Relaxed structures from a DFT study of Ge on Si's site near the interface of HfO2/SiO2 on Si(001)

They can include metastable forms and reference structures, such as a clean host or a free molecule. Learned potentials proposed many of the starting structures, and made any amorphous part.

A periodic cell (GeH4Hf33O130Si121), relaxed in HSE06:
289
Lattice="10.8885 0 0 0 10.8885 0 1.0762 -0.3654 37.9438" pbc="T T T"
O 2.861 2.715 0.16
O 8.324 8.105 0.219
Si 4.036 3.841 0.293
Si 9.467 9.257 0.271
Si 1.599 1.72 0.425
Si 2.008 7.045 0.373
Si 4.107 9.382 0.428
Si 7.205 6.966 0.505
Si 7.512 1.79 0.579
Si 9.179 3.566 0.624
Si 0.248 8.138 1.546
Si 2.831 0.044 1.623
Si 8.487 0.009 1.716
Si 5.676 2.772 1.661
Si 3.03 5.454 1.716
Si 5.636 8.187 1.748
Si 8.309 5.378 1.805
Si 0.106 2.753 1.857
Si 4.274 1.37 2.981
Si 9.79 6.786 2.998
Si 1.532 9.522 3.001
Si 7.038 9.565 3.048
Si 1.564 4.151 3.068
Si 4.345 6.793 3.127
Si 9.787 1.284 3.193
Si 6.928 4.096 3.162
Si 5.633 0.019 4.382
Si 2.931 2.733 4.374
Si 8.353 2.697 4.435
Si 0.218 5.481 4.437
Si 2.916 8.18 4.382
Si 8.408 8.158 4.366
Si 5.646 5.459 4.534
Si 0.26 10.827 4.492
Si 1.61 1.365 5.783
Si 6.985 1.356 5.777
Si 4.253 4.074 5.799
Si 9.737 4.083 5.769
Si 1.572 6.838 5.777
Si 7.062 6.829 5.8
Si 4.289 9.534 5.758
Si 9.738 9.49 5.792
Si 8.366 -0.01 7.106
Si 0.217 2.721 7.124
Si 5.64 2.723 7.13
Si 2.913 5.466 7.128
Si 5.666 8.184 7.13
Si 2.955 0.011 7.151
Si 8.397 5.441 7.155
Si 0.209 8.151 7.156
Si 4.318 1.372 8.515
Si 9.72 1.355 8.467
Si 1.564 4.108 8.482
Si 7.002 4.075 8.488
Si 4.298 6.803 8.483
Si 9.748 6.8 8.528
Si 1.574 9.522 8.489
Si 7.032 9.54 8.495
Si 11.06 -0.028 9.816
Si 8.35 2.701 9.841
Si 2.959 2.779 9.824
Si 5.652 5.439 9.849
Si 2.956 8.175 9.846
Si 5.699 0.018 9.857
Si 11.102 5.436 9.874
Si 8.371 8.169 9.866
Si 1.565 1.374 11.057
Si 9.686 4.08 11.183
Si 1.589 6.815 11.204
Si 6.992 6.809 11.21
Si 4.36 9.529 11.186
Si 7.03 1.353 11.275
Si 4.321 4.099 11.259
Si 9.71 9.53 11.253
Si 2.973 0.083 12.383
Si 11.063 2.648 12.413
Si 5.68 2.724 12.643
Si 2.971 5.512 12.59
Si 8.343 5.457 12.563
Si 5.687 8.175 12.618
Si 11.113 8.167 12.563
Si 8.333 -0.047 12.68
Si 1.532 4.036 13.686
Si 1.676 9.601 13.723
Si 4.282 1.307 13.914
Si 9.788 1.317 13.907
Si 9.735 6.812 13.919
Si 7.017 4.115 14.014
Si 4.262 6.914 14.033
Si 7.009 9.473 14.14
Si 2.623 2.513 15.044
Si 10.937 5.172 15.048
Si 0.564 0.179 15.136
Si 8.729 2.956 15.172
Si 3.287 8.771 15.196
Si 5.101 10.394 15.215
Si 5.86 5.763 15.3
Si 8.249 7.844 15.457
O 1.568 1.386 15.578
O 9.842 4.075 15.645
O 7.069 6.762 15.745
H 0.832 5.79 16.138
O 3.039 3.335 16.381
O 8.187 2.18 16.504
O 11.206 10.241 16.533
H 5.374 -0.068 16.616
O 5.127 5.409 16.709
O 2.501 8.659 16.662
O 8.912 8.096 16.948
Si 1.295 9.366 17.507
Si 2.587 3.392 17.931
O 6.476 3.54 17.862
Si 7.864 2.721 17.994
O 10.042 5.93 17.988
O 1.069 3.995 18.066
Si 5.321 4.642 18.107
Si 9.801 7.519 18.189
O 11.239 8.254 18.199
O 2.671 1.91 18.542
O 9.221 3.493 18.473
O 3.832 4.205 18.605
Si 10.502 4.506 18.632
O 1.962 10.276 18.663
O 7.462 1.525 18.978
O 5.955 5.547 19.288
Si 2.065 0.772 19.494
O 9.052 7.775 19.633
O 0.566 1.29 19.868
O 6.676 10.085 19.964
O 10.711 4.738 20.205
Si 7.536 0.552 20.251
O 9.133 0.292 20.451
O 2.928 0.595 20.841
Si 6.369 5.182 20.811
Si 10.407 1.055 21.046
O 7.817 4.543 21.097
Si 9.174 8.01 21.235
Hf 5.945 8.815 21.271
O 5.277 4.134 21.433
O 4.082 8.241 21.409
O 3.155 5.645 21.484
O 6.334 6.646 21.517
O 7.053 1.184 21.649
O 10.249 9.037 21.696
Hf 9.709 4.487 21.817
O 10.04 2.431 21.899
O 7.806 8.528 22.035
Si 3.857 4.348 22.134
O 9.323 6.591 22.069
O 1.365 7.715 22.089
O 2.853 3.102 22.174
Ge 2.958 7.205 22.203
O 11.102 0.322 22.319
O 5.346 10.237 22.607
Hf 3.127 1.016 22.753
O 11.277 4.81 23.146
Hf 0.667 9.272 23.147
Hf 7.564 6.662 23.308
O 2.613 9.919 23.271
Hf 6.566 0.838 23.533
O 4.869 1.917 23.592
O 1.604 1.813 23.756
O 3.802 4.676 23.774
O 6.459 5.031 23.817
Hf 10.438 1.575 23.936
O 8.848 4.88 23.944
O 8.395 1.993 23.998
O 3.376 7.307 24.018
O 5.857 7.644 24.016
Hf 1.848 3.835 24.164
Hf 4.434 9.247 24.24
Hf 10.419 6.052 24.717
O 11.456 7.856 24.677
O 10.626 10.643 24.728
O 8.719 7.459 24.776
O 6.238 10.161 24.918
Hf 7.487 3.624 24.998
Hf 5.019 5.942 24.951
O 3.713 0.298 25.112
O 11.002 3.081 25.253
O 1.374 5.504 25.439
O 6.568 1.684 25.532
Hf 4.533 2.193 25.717
O 2.72 3.034 25.884
O 5.562 4.018 25.899
Hf 2.145 7.331 26.012
O 3.715 8.775 26.112
O 6.679 6.293 26.311
O 3.743 6.033 26.487
O 8.618 9.786 26.527
O 9.786 6.016 26.597
Hf 6.843 -0.225 26.776
Hf 8.297 7.593 26.771
Hf 10.531 10.459 26.79
O 1.461 0.799 26.869
O 7.968 3.77 26.9
O 1.276 9.146 26.887
Hf 3.011 10.485 26.969
O 9.929 1.483 27.051
Hf 0.93 2.735 27.155
O 4.687 0.926 27.369
O 6.519 8.84 27.572
Hf 6.499 4.944 27.873
O 9.964 7.941 28.029
O 1.931 6.915 28.063
O 7.261 1.163 28.194
O 10.381 3.937 28.198
O 2.236 3.798 28.317
Hf 8.867 2.527 28.384
O 4.904 3.701 28.451
Hf 3.37 5.484 28.483
O 8.013 6.187 28.531
Hf 9.947 5.878 28.744
O 5.204 6.418 28.835
O 2.75 9.736 28.918
O 10.611 10.345 28.866
Hf 11.702 8.525 28.985
Hf 5.59 1.913 29.2
O 0.913 1.885 29.365
O 7.288 3.489 29.409
Hf 5.769 8.345 29.395
O 5.405 10.495 29.645
O 3.729 1.528 29.906
O 11.059 6.942 30.114
Hf 2.348 2.986 30.203
O 9.258 1.89 30.268
O 2.896 5.116 30.371
O 7.372 8.214 30.389
Hf 3.627 10.389 30.546
Hf 10.882 0.499 30.585
O 9.534 4.658 30.764
O 4.425 8.502 30.91
O 11.748 9.368 30.892
O 5.845 2.514 31.245
Hf 7.918 3.256 31.401
O 1.934 0.853 31.608
O 1.06 3.701 31.662
Si 10.578 4.504 31.976
Si 7.708 8.417 31.953
O 3.502 3.399 32.068
O 7.072 4.935 32.102
O 9.165 7.853 32.211
Hf 11.151 7.872 32.151
O 9.873 0.12 32.282
O 2.399 7.225 32.258
O 7.464 9.964 32.324
Si 4.82 2.606 32.514
Hf 2.513 5.2 32.458
O 7.806 1.721 32.633
O 11.24 5.82 32.619
O 3.204 9.848 32.706
O 6.506 7.602 32.777
Si 8.405 0.264 32.93
O 4.24 1.123 32.866
Si 2.729 0.481 32.998
O 4.732 5.964 32.956
Hf 4.056 7.962 32.969
O 9.781 3.597 33.092
Si 6.38 5.952 33.111
O 5.421 3.304 33.858
O 11.18 8.716 33.944
O 1.915 0.786 34.32
O 2.439 5.221 34.418
O 7.184 5.847 34.525
O 8.258 0.077 34.551
Si 9.988 3.439 34.751
O 3.415 7.632 34.823
O 11.51 2.883 35.102
O 3.483 2.523 35.345
O 8.796 2.506 35.269
O 9.627 4.908 35.305
O 9.259 7.458 35.263
Si 5.107 2.786 35.386
Si 2.446 6.466 35.443
Si 10.752 8.135 35.376
O 6.201 1.57 35.526
Si 1.953 1.948 35.461
Si 8.481 6.059 35.493
Si 7.813 1.246 35.57
O 11.829 6.989 35.737
O 5.431 3.786 36.633
O 10.8 9.212 36.621
O 1.869 1.25 36.919
O 2.872 5.899 36.906
O 7.859 5.996 36.989
O 8.151 0.791 37.071
H 10.729 3.62 37.234
H 5.831 9.588 37.162
O 4.099 7.887 37.9

A periodic cell (GeH4Hf33O130Si121, charge -1, net moment 1 μB), relaxed in HSE06:
289
Lattice="10.8885 0 0 0 10.8885 0 1.0762 -0.3654 37.9438" pbc="T T T"
O 2.858 2.714 0.139
O 8.324 8.099 0.199
Si 4.032 3.839 0.309
Si 9.464 9.254 0.289
Si 1.602 1.719 0.44
Si 2.009 7.048 0.395
Si 4.106 9.379 0.449
Si 7.205 6.967 0.521
Si 7.509 1.789 0.604
Si 9.174 3.56 0.645
Si 2.829 0.043 1.638
Si 0.245 8.138 1.563
Si 8.484 0.005 1.733
Si 5.671 2.772 1.677
Si 3.028 5.453 1.732
Si 8.306 5.378 1.819
Si 5.637 8.185 1.765
Si 0.107 2.75 1.87
Si 4.27 1.371 2.998
Si 9.786 6.786 3.015
Si 1.528 9.525 3.017
Si 1.562 4.149 3.086
Si 4.343 6.792 3.144
Si 7.037 9.562 3.069
Si 9.787 1.28 3.209
Si 6.921 4.099 3.178
Si 5.631 0.02 4.393
Si 2.928 2.733 4.386
Si 8.349 2.697 4.435
Si 0.215 5.482 4.448
Si 2.913 8.182 4.388
Si 8.408 8.157 4.379
Si 5.642 5.461 4.548
Si 0.26 10.826 4.505
Si 1.609 1.366 5.795
Si 6.985 1.359 5.783
Si 4.25 4.072 5.811
Si 9.73 4.08 5.774
Si 1.571 6.84 5.784
Si 7.061 6.83 5.811
Si 4.284 9.534 5.766
Si 9.738 9.488 5.804
Si 8.364 -0.008 7.101
Si 0.213 2.722 7.12
Si 5.64 2.721 7.128
Si 2.91 5.468 7.125
Si 5.662 8.186 7.127
Si 2.955 0.011 7.152
Si 8.395 5.44 7.153
Si 0.21 8.15 7.157
Si 4.317 1.373 8.513
Si 9.716 1.358 8.462
Si 1.56 4.111 8.476
Si 7 4.075 8.485
Si 4.294 6.806 8.479
Si 9.746 6.8 8.525
Si 1.574 9.521 8.489
Si 7.03 9.542 8.488
Si 5.698 0.018 9.844
Si 11.056 -0.026 9.799
Si 8.349 2.703 9.827
Si 2.955 2.782 9.806
Si 5.649 5.441 9.833
Si 2.956 8.176 9.834
Si 8.369 8.173 9.848
Si 11.1 5.437 9.861
Si 1.563 1.376 11.039
Si 4.317 4.101 11.242
Si 9.684 4.082 11.169
Si 1.588 6.817 11.191
Si 6.991 6.811 11.191
Si 4.362 9.528 11.175
Si 9.706 9.534 11.236
Si 7.03 1.354 11.26
Si 2.972 0.086 12.356
Si 11.061 2.649 12.388
Si 8.342 5.462 12.535
Si 11.11 8.172 12.54
Si 5.678 2.728 12.618
Si 2.97 5.512 12.57
Si 5.687 8.173 12.597
Si 8.333 -0.045 12.66
Si 1.528 4.037 13.665
Si 1.675 9.607 13.7
Si 4.277 1.312 13.888
Si 9.787 1.323 13.887
Si 9.731 6.817 13.897
Si 7.017 4.121 13.985
Si 4.261 6.914 14.016
Si 7.009 9.473 14.118
Si 2.619 2.514 15.018
Si 10.93 5.174 15.021
Si 0.565 0.186 15.111
Si 8.727 2.967 15.143
Si 3.288 8.776 15.167
Si 5.097 10.396 15.183
Si 5.865 5.764 15.274
Si 8.245 7.845 15.434
O 1.569 1.39 15.573
O 9.838 4.082 15.641
O 7.067 6.764 15.744
H 0.821 5.792 16.117
O 3.041 3.332 16.366
O 8.175 2.201 16.486
O 11.205 10.251 16.518
H 5.368 -0.067 16.588
O 2.504 8.664 16.646
O 5.148 5.39 16.695
O 8.906 8.097 16.939
Si 1.296 9.372 17.479
Si 2.588 3.396 17.909
O 6.47 3.522 17.91
Si 7.87 2.718 17.98
O 10.041 5.938 17.997
O 1.071 4 18.061
Si 5.321 4.639 18.098
Si 9.802 7.529 18.171
O 11.24 8.264 18.188
O 2.665 1.919 18.54
O 9.223 3.494 18.471
O 3.828 4.21 18.595
Si 10.503 4.509 18.617
O 1.959 10.277 18.651
O 7.504 1.503 18.961
O 5.945 5.553 19.286
Si 2.059 0.772 19.474
O 9.064 7.787 19.631
O 11.447 1.285 19.862
O 6.678 10.086 19.968
Si 7.54 0.553 20.247
O 10.711 4.729 20.198
O 9.131 0.279 20.488
O 2.92 0.598 20.83
Si 6.364 5.18 20.802
Si 10.412 1.052 21.05
O 7.814 4.547 21.1
Si 9.178 8.009 21.232
Hf 5.948 8.808 21.262
O 5.275 4.133 21.434
O 4.08 8.245 21.415
O 3.154 5.648 21.487
O 6.328 6.641 21.52
O 7.04 1.198 21.637
O 10.242 9.036 21.722
Hf 9.712 4.486 21.805
O 10.046 2.428 21.904
O 7.804 8.519 22.031
Si 3.855 4.35 22.133
O 9.326 6.588 22.067
O 1.365 7.716 22.097
O 2.848 3.106 22.172
Ge 2.959 7.207 22.207
O 11.122 0.325 22.321
O 5.359 10.228 22.605
Hf 3.116 1.018 22.736
O 11.275 4.808 23.147
Hf 0.67 9.274 23.155
Hf 7.564 6.655 23.303
O 2.621 9.922 23.272
Hf 6.564 0.839 23.521
O 4.86 1.907 23.585
O 1.607 1.816 23.762
O 3.802 4.675 23.774
O 6.458 5.026 23.821
Hf 10.441 1.577 23.936
O 8.847 4.879 23.947
O 8.397 1.99 23.997
O 3.377 7.307 24.022
O 5.86 7.639 24.022
Hf 1.848 3.837 24.166
Hf 4.439 9.248 24.241
Hf 10.418 6.053 24.716
O 11.457 7.858 24.685
O 10.629 10.646 24.732
O 8.717 7.457 24.775
O 6.242 10.163 24.916
Hf 7.487 3.622 25
Hf 5.021 5.94 24.955
O 3.717 0.292 25.124
O 11.002 3.08 25.257
O 1.374 5.506 25.44
O 6.566 1.686 25.524
Hf 4.531 2.188 25.713
O 2.721 3.036 25.887
O 5.562 4.015 25.903
Hf 2.147 7.331 26.017
O 3.717 8.772 26.116
O 6.68 6.293 26.316
O 3.744 6.03 26.49
O 8.622 9.787 26.527
O 9.786 6.019 26.598
Hf 6.847 -0.221 26.773
Hf 8.299 7.592 26.771
Hf 10.534 10.459 26.795
O 1.466 0.798 26.873
O 7.968 3.77 26.901
O 1.28 9.147 26.892
Hf 3.016 10.483 26.977
O 9.932 1.482 27.057
Hf 0.934 2.734 27.161
O 4.69 0.93 27.372
O 6.518 8.848 27.574
Hf 6.502 4.944 27.878
O 9.967 7.942 28.03
O 1.936 6.917 28.067
O 7.263 1.168 28.192
O 10.383 3.94 28.198
O 2.238 3.8 28.32
Hf 8.87 2.529 28.39
O 4.907 3.708 28.46
Hf 3.374 5.485 28.491
O 8.015 6.19 28.533
Hf 9.95 5.879 28.75
O 5.207 6.424 28.838
O 2.754 9.739 28.927
O 10.614 10.346 28.87
Hf 11.704 8.525 28.994
Hf 5.593 1.916 29.206
O 0.914 1.888 29.366
O 7.292 3.492 29.412
Hf 5.769 8.352 29.399
O 5.411 10.506 29.653
O 3.729 1.533 29.904
O 11.063 6.94 30.114
Hf 2.348 2.989 30.21
O 9.261 1.89 30.27
O 2.896 5.117 30.374
O 7.372 8.217 30.391
Hf 10.884 0.5 30.593
Hf 3.633 10.396 30.557
O 9.538 4.66 30.765
O 4.429 8.509 30.913
O 11.743 9.368 30.898
O 5.844 2.519 31.248
Hf 7.92 3.26 31.41
O 1.933 0.855 31.609
O 1.059 3.701 31.667
Si 10.578 4.505 31.982
Si 7.71 8.416 31.957
O 3.503 3.4 32.07
O 7.071 4.939 32.103
O 9.167 7.849 32.205
Hf 11.154 7.874 32.167
O 9.873 0.125 32.286
O 2.401 7.226 32.26
O 7.471 9.963 32.328
Si 4.821 2.608 32.522
Hf 2.515 5.201 32.471
O 7.803 1.718 32.627
O 11.242 5.822 32.622
O 3.199 9.849 32.707
O 6.508 7.603 32.779
Si 8.405 0.265 32.94
O 4.239 1.118 32.852
Si 2.726 0.483 33.003
O 4.734 5.966 32.958
Hf 4.055 7.963 32.981
O 9.775 3.6 33.093
Si 6.381 5.952 33.119
O 5.421 3.302 33.862
O 11.17 8.723 33.949
O 1.913 0.789 34.321
O 2.447 5.227 34.423
O 7.185 5.848 34.529
O 8.255 0.081 34.557
Si 9.986 3.44 34.76
O 3.414 7.634 34.824
O 11.51 2.884 35.095
O 3.482 2.523 35.332
O 8.791 2.505 35.26
O 9.624 4.911 35.303
O 9.255 7.459 35.256
Si 5.106 2.787 35.4
Si 10.745 8.14 35.389
O 6.199 1.568 35.523
Si 1.952 1.948 35.472
Si 8.478 6.061 35.507
Si 2.445 6.469 35.459
Si 7.811 1.246 35.587
O 11.823 6.986 35.72
O 5.431 3.788 36.638
O 10.804 9.211 36.629
O 1.871 1.249 36.922
O 2.866 5.908 36.917
O 7.856 5.997 36.997
O 8.153 0.798 37.081
H 10.709 3.604 37.244
H 5.828 9.586 37.18
O 4.101 7.884 37.902
